Computed values

| formula | symmetry | case | functional | remark | result |
|---|---|---|---|---|---|
| C14 ZrAl2 | P63/mmc | neutral Al vacancy (site 2 of 2), 36-atom cell | LAK | - | electronic DOS in a window of about ±0.4 eV centered on the Fermi energy 0.450 states/eV per atom |
| NbTa₆C₇ | Immm, orthorhombic | - | rev-vdW-DF2 | - | electronic DOS in a window of about ±0.4 eV centered on the Fermi energy 0.322 states/eV per atom |
| TaS₂ | - | tantalum-site niobium in a sheet, 25% Nb doping | RPBE | - | electronic DOS in a window of about ±0.4 eV centered on the Fermi energy 0.443 states/eV per atom |
| nisbite (NiSb₂) | - | - | PBE | - | electronic DOS in a window of about ±0.4 eV centered on the Fermi energy 0.451 states/eV per atom |
| MoHfCN | P3, trigonal | molybdenum-site ruthenium (6-fold site), site fraction 1/9 | r2SCAN | - | electronic DOS in a window of about ±0.4 eV centered on the Fermi energy 0.273 states/eV per atom |
| Pt₂B | P6₃/mmc, hexagonal | - | PBE | - | electronic DOS in a window of about ±0.4 eV centered on the Fermi energy 0.515 states/eV per atom |
| PbAl₂Mn₂Ge | P4mm, tetragonal | - | LAK | - | electronic DOS in a window of about ±0.4 eV centered on the Fermi energy 0.427 states/eV per atom; spin polarization near EF -16.85 %; maximum atom-resolved spin moment 2.997 μB |
| MoW₂TaS₈ | Pmm2, orthorhombic | - | PBE+D3(BJ) | - | electronic DOS in a window of about ±0.4 eV centered on the Fermi energy 0.217 states/eV per atom |
| Bi₂SnS₃ | Immm, orthorhombic | - | SCAN | - | electronic DOS in a window of about ±0.4 eV centered on the Fermi energy 0.422 states/eV per atom |
| Mo₃TaS₆Se₂ | Pm, monoclinic | sulfur-site arsenic (site 1 of 6), 8.33% As doping | rev-vdW-DF2 | - | electronic DOS in a window of about ±0.4 eV centered on the Fermi energy 0.303 states/eV per atom |
| AlIr₃ | Pm3̄m, cubic | neutral iridium-on-aluminum antisite, periodic cell with 32 atoms | TPSS | - | electronic DOS in a window of about ±0.4 eV centered on the Fermi energy 0.835 states/eV per atom |
| NiCu₃ | Pm3̄m, cubic | copper-site manganese, 16.7% Mn doping | LAK | - | electronic DOS in a window of about ±0.4 eV centered on the Fermi energy 0.382 states/eV per atom; spin polarization near EF -21.30 %; net magnetic moment of the simulation cell (spin only) 4.741 μB; maximum atom-resolved spin moment 3.927 μB |
| PtNiSi2 | Pmn21 | Fe substituting for Pt, 12.5% Fe | PBE | - | electronic DOS in a window of about ±0.4 eV centered on the Fermi energy 0.309 states/eV per atom |
| LaCoO3 | R-3c | - | PBE | doubtful | electronic DOS in a window of about ±0.4 eV centered on the Fermi energy 0.600 states/eV per atom; spin polarization near EF -48.22 %; maximum atom-resolved spin moment 0.908 μB |
| MgLuIn3Ga3 | P-4m2 | neutral Mg-on-Ga antisite (next to 2 Ga, 6 In, 2 Lu and 2 Mg), 32-atom cell | PBE+D4 | - | electronic DOS in a window of about ±0.4 eV centered on the Fermi energy 0.423 states/eV per atom |
| Cr3Si-type RhNb₃ | - | neutral rhodium-site vacancy, periodic cell with 32 atoms | PBE | - | electronic DOS in a window of about ±0.4 eV centered on the Fermi energy 0.973 states/eV per atom |
| SnLiSr | P6₃/mmc, hexagonal | - | LDA+SOC | - | electronic DOS in a window of about ±0.4 eV centered on the Fermi energy 0.228 states/eV per atom |
| VWN2 | Pmm2 | - | PBEsol | - | electronic DOS in a window of about ±0.4 eV centered on the Fermi energy 0.438 states/eV per atom |
| WIr3O8 | Cmmm | As substituting for O (site 1 of 3), 1 in 16 | vdW-DF-cx | - | electronic DOS in a window of about ±0.4 eV centered on the Fermi energy 0.402 states/eV per atom |
| A15 AlNb₃ | Pm3̄n, cubic | - | LAK | - | electronic DOS in a window of about ±0.4 eV centered on the Fermi energy 1.170 states/eV per atom |
| Al₂GaInN₄ | P4mm, tetragonal | - | PBEsol | - | electronic DOS in a window of about ±0.4 eV centered on the Fermi energy 0.043 states/eV per atom |
| TaFe2 | Fd-3m | neutral Fe-on-Ta antisite, 24-atom cell | LAK | - | electronic DOS in a window of about ±0.4 eV centered on the Fermi energy 0.714 states/eV per atom; spin polarization near EF 11.63 %; maximum atom-resolved spin moment 3.090 μB |
| NbTaC | P3m1, trigonal | niobium-site scandium (site 1 of 3), 8.33% Sc doping | PBEsol | - | electronic DOS in a window of about ±0.4 eV centered on the Fermi energy 0.425 states/eV per atom |
| ordered Zr₀.₅Ti₀.₅N | P4/mmm, tetragonal | - | r2SCAN | - | electronic DOS in a window of about ±0.4 eV centered on the Fermi energy 0.410 states/eV per atom |
| Ni₃Pd₂ | I4/mmm, tetragonal | neutral nickel-site vacancy (next to 4 Ni and 8 Pd), periodic cell with 25 atoms | PBE | - | electronic DOS in a window of about ±0.4 eV centered on the Fermi energy 1.491 states/eV per atom; spin polarization near EF -61.44 %; net magnetic moment of the simulation cell (spin only) 12.77 μB; maximum atom-resolved spin moment 0.795 μB |
| TiNbBa₂O₆ | P4/mmm, tetragonal | neutral barium-site vacancy, periodic cell with 30 atoms | optB88-vdW | - | electronic DOS in a window of about ±0.4 eV centered on the Fermi energy 0.114 states/eV per atom |
| ScGeSbTe4 | R3m | As substituting for Te (next to 3 Sc), 1 in 16 | rev-vdW-DF2 | - | electronic DOS in a window of about ±0.4 eV centered on the Fermi energy 0.134 states/eV per atom |
| ordered In₀.₅Ga₀.₅Te | R3̄m, rhombohedral | neutral tellurium-on-indium antisite, periodic cell with 28 atoms | LDA | - | electronic DOS in a window of about ±0.4 eV centered on the Fermi energy 0.430 states/eV per atom |
| Al₅CuMoW | P4/mmm, tetragonal | neutral molybdenum-on-copper antisite, periodic cell with 32 atoms | PBEsol | - | electronic DOS in a window of about ±0.4 eV centered on the Fermi energy 0.359 states/eV per atom |
| TiWPd2Si4 | P4/mmm | neutral Pd-on-W antisite, 32-atom cell | PBEsol | - | electronic DOS in a window of about ±0.4 eV centered on the Fermi energy 0.491 states/eV per atom |
| delta-MoN | P6₃mc, hexagonal | nitrogen-site oxygen (site 2 of 2), 12.5% O doping | PBEsol | - | electronic DOS in a window of about ±0.4 eV centered on the Fermi energy 0.379 states/eV per atom |
| Pt3Ni3Sb2 | P-4m2 | - | PBE | - | electronic DOS in a window of about ±0.4 eV centered on the Fermi energy 0.829 states/eV per atom |